Calculated properties

Crystal  Case  Functional  Remark  Result
second intermediate in the aqueous cleavage of the Si-B bond of SiF3-BH3⁻ (a cluster model of boron-doped silicon) by HF  3 further explicit waters, etchant at 1 mol/L, associative path; at this point: adduct  B3LYP-D4/C-PCM  -  Si–B distance to the leaving group 2.149 angstrom
second intermediate in the aqueous cleavage of the Si-B bond of SiF3-BH3⁻ (a cluster model of boron-doped silicon) by F⁻  3 further explicit waters, etchant at 1 mol/L, associative path; at this point: adduct  B3LYP-D4/C-PCM  continuum solvation is poor at so high a charge  Si–B distance to the leaving group 2.206 angstrom; silicon–oxygen distance in the new bond 1.649 angstrom; angle θ between the newly formed bond and the bond to the leaving group (LG) 127 deg